Simulation summary

Ta2O5 in the amorphous state, reaction Ta-O + HCl → Ta-Cl + H-O of one molecule with one Ta-O bond, product of attack on a representative 1.9 Å Ta–O bond, attacked Ta initially coordinated by 6 O, leaving O by 2 Ta at 141° to that bond / r²SCAN+rVV10 (remark: a learned potential made the glass; other bonds change too; the molecule splits at another bond first; the attacked bond doesn't fully break) / Ta(attacked)–O(leaving) distance 2.07 Å / Ta···Cl separation of the attacked centre and the guest molecule's Cl 2.39 Å / distance between the attacking molecule's chlorine and the transferring hydrogen 2.49 Å / interatomic distance between the departing O and the migrating H 0.99 Å